Calculated properties

Calculations on SnWSSe3 (space group Pm) with HSE06 hybrid DFT yield a N(E) within ~0.2 eV of E_F of 0.196 states/eV per atom. With MACE-MPA-0 (machine-learned potential), we obtain for tetragonal Fe2PtNiN (space group P4/mmm, #123) (under an applied pressure of 10 GPa) an average volume per atom of 11 A^3/atom.